Computed values

A (11-20)-oriented surface of ordered Mg<sub>0.2</sub>Cd<sub>0.6</sub>Zn<sub>0.2</sub>Te (R3m) (film 9.0 angstroms in thickness) was studied in LDA, where its ionization energy equals 5.5 eV. Within HSE, a (010)-oriented surface of CuSnBiTe<sub>3</sub> (P2<sub>1</sub>/m) (film 8.5 angstroms in thickness) is found to have an ionization energy of 5.0 eV. A (001)-oriented surface of CsTiTe<sub>2</sub> (C2/c) (film 8.8 angstroms in thickness) was studied in GGA-PBEsol, where its ionization energy equals 4.1 eV. An isolated sheet of ordered BiSbS<sub>1.5</sub>Te<sub>1.5</sub> (P2/m) (thickness 1 layer) was studied in HSE06+D3, where its ionization energy equals 5.3 eV. Within HSE, a (001)-oriented surface of K<sub>2</sub>IrO<sub>4</sub> (C2/m) (film 17.4 angstroms in thickness) is found to have an ionization energy of 4.1 eV. Within AM05, a (010)-oriented surface of ordered Sn<sub>0.5</sub>Ge<sub>0.5</sub>Se<sub>0.5</sub>Te<sub>0.5</sub> (R3m) (film 8.3 angstroms in thickness) is found to have an ionization energy of 4.6 eV. Within HSE, a (010)-oriented surface of ordered Cd<sub>0.5</sub>Zn<sub>0.5</sub>O (Pna2<sub>1</sub>) (film 3.4 angstroms in thickness) is found to have an ionization energy of 7.0 eV. Within HSE, the (110) surface of Pb3SSeTe (C2/m) (12.4 Å film) is found to have an ionization energy of 4.9 eV. A (001)-oriented surface of SrMgSn (Pnma) (film 8.7 angstroms in thickness) was studied in PBEsol+D3(BJ), where its ionization energy equals 1.9 eV. A (101)-oriented surface of LaAuO (P4/nmm) (film 10.6 angstroms in thickness) was studied in r²SCAN+D3(BJ)-ATM, where its ionization energy equals 4.2 eV. A (001)-oriented surface of NaSO<sub>4</sub> (P-1) (film 17.3 angstroms in thickness) was studied in SOGGA, where its ionization energy equals 7.0 eV. A (010)-oriented surface of AgCdGaTe<sub>3</sub> (Cm) (film 4.4 angstroms in thickness) was studied in HSE, where its ionization energy equals 5.7 eV. Within HSE, the (11-20) surface of CdZn2STe2 (P3m1) (6.4 Å film) is found to have an ionization energy of 6.0 eV. Within GGA-PBEsol, a (100)-oriented surface of Cs<sub>2</sub>SnCl<sub>2</sub>At<sub>2</sub> (I4/mmm) (film 5.6 angstroms in thickness) is found to have an ionization energy of 5.0 eV. Within SCAN+rVV10, a sheet of InGaS2Se (Cmc21) (2 layers) is found to have an ionization energy of 6.7 eV. Within HSE, a (11-20)-oriented surface of CoRhF<sub>6</sub> (R-3) (film 7.4 angstroms in thickness) is found to have an ionization energy of 9.0 eV. Within GGA-PBEsol, a (11-20)-oriented surface of Mg<sub>2</sub>NiO<sub>3</sub> (P-3m1) (film 4.5 angstroms in thickness) is found to have an ionization energy of 3.8 eV. A (001)-oriented surface of YNiO<sub>3</sub> (Pnma) (film 5.1 angstroms in thickness) was studied in r²SCAN, where its ionization energy equals 6.0 eV. Within r²SCAN, a (010)-oriented surface of Rb<sub>2</sub>MgZn<sub>2</sub>Se<sub>4</sub> (C2/m) (film 8.0 angstroms in thickness) is found to have an ionization energy of 4.6 eV. A (11-20)-oriented surface of BaZrO<sub>3</sub> (R-3c) (film 8.9 angstroms in thickness) was studied in r²SCAN, where its ionization energy equals 6.1 eV. Within AM05, a neutral tellurium-site vacancy (site 2 of 3) in a sheet of ordered Sb<sub>2</sub>Se<sub>0.5</sub>Te<sub>2.5</sub> (simulation box of 20 atoms) (remark: doubtful) is found to have an ionization energy of 4.5 eV. A (110)-oriented surface of AgBSe<sub>2</sub> (I-42d) (film 6.0 angstroms in thickness) was studied in vdW-DF-C09, where its ionization energy equals 5.6 eV. The (100) surface of Mg2CdZn2S5 (I-4m2) (7.8 Å film) was studied in AM05, where its ionization energy equals 5.9 eV. An isolated sheet of ordered Hf<sub>0.5</sub>Zr<sub>0.5</sub>S<sub>1.5</sub>Te<sub>0.5</sub> (Pm) (2 ML) was studied in TM (remark: doubtful), where its ionization energy equals 5.0 eV.